First-principles data

Task: estimate the DFT-LDA result for MgPd5AlGa (I4mm, #107).
Answer: D(E) averaged from about 0.2 eV below to about 0.2 eV above E_F 0.352 states/eV per atom